Calculated properties

With r²SCAN, we obtain for alpha-ScO(OH) (Pnma) a lattice thermal conductivity along the most conductive direction at 300 K (BTE, r2SCAN) of 26.32 W m-1 K-1.
Calculations on Hg₄BeIn₂Te₈ (I4̄m2) with r2SCAN+rVV10 yield a lattice thermal conductivity along the most conductive direction at 300 K (BTE, r2SCAN) of 0.64 W m-1 K-1.
With r2SCAN+rVV10, we obtain for LaBiS3 (P21/m) a lattice thermal conductivity along the most conductive direction at 300 K (BTE, r2SCAN) of 2.73 W m-1 K-1.
With r²SCAN, we obtain for BaTb₂Te₄ (Pnma) a lattice thermal conductivity along the most conductive direction at 300 K (BTE, r2SCAN) of 2.15 W m-1 K-1.